First-principles data

At the DFT-PBEsol level, F5In2Pd (P4/mmm) shows a V/N of 18.3 Å3/atom.